First-principles data

Crystal & Space group & Method & Result \\
\hline
Hf₅TiZr₃ & P6₃/mcm, No. 193 & DFT (r2SCAN) & density 10.30 g/cm³; cohesive energy 5.91 eV/atom; states at Fermi level 0.74 per eV per atom \\
Zr3P & I-4 & DFT (r2SCAN) & density 6.37 g/cm³; energy above competing phases 27 meV/atom; cohesive energy 6.03 eV/atom; states at Fermi level 0.57 per eV per atom \\